DFT results

Task: estimate the PBEsol result for PdMn2Hf3 (P4/mmm).
Answer: formation energy per atom -0.4 eV per atom